We ran ωB97X-D3(BJ) on the gas-phase abstraction Ru(CH2CHCH2)2(cod) + CH3 → Ru(cyclo[CH2CH2CHCHCH2CHCHCH])(CH2CHCH2)2 + CH4 (cod: 1,5-cyclooctadiene) and found that its partial atomic charge (Hirshfeld) on Ru in product 1 is 0.39 e, its d(C–H) of the new bond in the second product is 1.10 Å, its Mayer bond order of the second product's new carbon–hydrogen bond is 1.00 and its q(C) (Hirshfeld, second product) is -0.17 e.